crystal & space group & theory & CIELAB lightness L* & CIELAB red-green coordinate a* & b* value & chroma in the CIE L*a*b* colour space \\
\hline
BaPtZn2 & Cmcm & r²SCAN & 80 & 0.00 & 12 & 12 \\